Simulation summary

| formula | space group | system | functional | result |
|---|---|---|---|---|
| PbHgSe2 | P4/mmm | on the lattice of PbHgTe2 | r²SCAN | mean distance to the nearest neighbour 2.945 Å; mean distance from the Se site to its 10 nearest neighbours 3.518 Å |
| Mo2FeB2 | P4/mbm | +2.4% biaxial strain in the (110) plane, other dimensions held | r²SCAN | mean distance to the nearest neighbour 2.151 Å; shortest distance from Mo to its first shell of neighbours 2.356 Å; longest distance from Mo to its first shell of neighbours 2.386 Å |
| orthorhombic Cu2ZnSiSe4 | - | +2% (010) biaxial strain, out-of-plane dimension fixed | HSE | mean distance to the nearest neighbour 2.365 Å; shortest distance from Zn to its first shell of neighbours 2.471 Å; longest distance from Zn to its first shell of neighbours 2.556 Å |
| FePt2Pd6 | C2/m | +3% shear strain between [001] and [010] | GGA-PBEsol | mean distance to the nearest neighbour 2.671 Å; shortest distance from Fe to its first shell of neighbours 2.655 Å; longest distance from Fe to its first shell of neighbours 2.757 Å |
| In2Al4N3As3 | Cm, monoclinic | in the unit cell of Ga2Al4N3As3 | r²SCAN | mean distance to the nearest neighbour 2.072 Å |
| VWCN | P3m1, trigonal | under uniaxial strain of +1.6% in the [1-100] direction, other dimensions fixed | r²SCAN | mean distance to the nearest neighbour 2.095 Å; shortest distance from V to its first shell of neighbours 2.023 Å; longest distance from V to its first shell of neighbours 2.208 Å |
| MnPd3Ni4 | Immm, orthorhombic | in the unit cell of MnPd3Cu4 | r²SCAN | mean distance to the nearest neighbour 2.552 Å; mean distance from the Ni site to its 12 nearest neighbours 2.627 Å |
| CaAgTe2 | P4/mmm, tetragonal | in the unit cell of CaAgSe2 | r²SCAN | mean distance to the nearest neighbour 2.866 Å; mean distance from the Te site to its 6 nearest neighbours 2.868 Å |